Calculated properties

Formula, System, Theory, Remark, Result
amorphous Si3N4 with 4.3×10¹⁴ cm⁻² NH2 and 4.3×10¹⁴ cm⁻² NH, "reaction Ru(chd)(CO)3 → RuC9H8O3(NH2)* (in which the surface's Si-N bond parts, with what it took from the surface in brackets; Ru(chd)(CO)3 = tricarbonyl(1,3-cyclohexadiene)ruthenium), cell footprint 1.16 nm²", r2SCAN+rVV10, one patch of a glass that a learned potential made; the slab has a lower form, d_TS(O–Si) of the bond formed in the reaction 2.27 Å; d_TS(C–N) of the bond formed in the reaction 1.54 Å; d_TS(Si–N) of the bond cleaved in the reaction 1.96 Å; TS imaginary frequency (lower bound) 176 cm^-1
"dehydrated a-SiO2 (1.4 free OH nm⁻², strained and exposed Si)", "reaction Mo(CO)6 → MoC6O6* (in which the surface's Si-O bond parts), cell footprint 1.45 nm²", r2SCAN+rVV10, one patch of a glass that a learned potential made; the slab has a lower form, d_TS(O–Si) of the bond formed in the reaction 1.90 Å; d_TS(C–O) of the bond formed in the reaction 1.83 Å; d_TS(Si–O) of the bond cleaved in the reaction 1.88 Å; TS imaginary frequency (lower bound) 315 cm^-1